Computed values

Formula	Symmetry	Case	Theory	Electron affinity (EA) [eV]
AuI	P42/ncm	sheet, 1 layer	PBE+D3(BJ)	3.13
HfZrO4	Pc	(010) surface, 15.7 Å film	HSE06@PBE	2.84
ordered SnS0.5Te0.5	Cm, No. 8	(010) face, film thickness 4.3 Å	PBEsol	3.69
H5As3O10 (triarsenic acid)	P-1, No. 2	ultrathin sheet, 1 monolayer	WC	4.37